A (1-13)-oriented surface of Nb3S5 [P1] (top layer 2 S (out of 5 S), then NbS5) was studied in r2SCAN, where its workfunction equals 4.11 eV.
Within r2SCAN+rVV10 with HSE06 band edges, Li on Cd's site in MgCdTe2 [P3m1] (in the growth that favours it most) (remark: further charges may be stable) is found to have a formation energy at the VBM for charge state +1 of 1.10 eV, a formation energy at the VBM for charge state 0 of 1.07 eV and a formation energy at the VBM for charge state -1 of 1.30 eV.
Within r2SCAN+U, a (001)-oriented surface of VMnO4 [Imma] (top layer 2 O, then V, from the bulk band edges) is found to have a CBM depth below vacuum of 6.09 eV.
B on the Ge site in Ge7Si25 [P1] (position 1a, x/a = 0.87, y/b = 0.37, z/c = 0.75) was studied in r2SCAN with HSE06 band edges, where its acceptor ionization energy (-/0) equals 0.03 eV and its acceptor level (-/0) below E_c equals 1.03 eV.
Within r2SCAN with HSE06 band edges, H in an interstitial position in Ga2CaSe4 [Fddd] (in the growth environment that most promotes this defect) is found to have a defect formation energy at mid-gap of 1.90 eV.
Within HSE06, N on O's site next to interstitial Ga in beta-Ga2O3 [C2/m] is found to have a binding energy E_b (Fermi level in the middle of the gap, positive if bound) of 1.83 eV, a binding energy E_b (Fermi level at the conduction band minimum, positive if bound) of 1.05 eV and a binding energy E_b (neutral pair from neutral constituents, positive if bound) of 2.76 eV.
Within r2SCAN, Sr on Hf's site next to Ti on Hf's site in monoclinic HfO2 [P21/c] (remark: the host may rearrange around Sr_Hf–Ti_Hf(0)) is found to have a metastable acceptor ionization energy (-/0) of 0.55 eV.
Within r2SCAN, a (51-2)-oriented surface of Mg7Sr6H26 [C2/m] (top layer a half-occupied layer of H, then H, H, a half-occupied layer of H and 2 H, from the bulk band edges) is found to have a CBM depth below vacuum of 1.82 eV.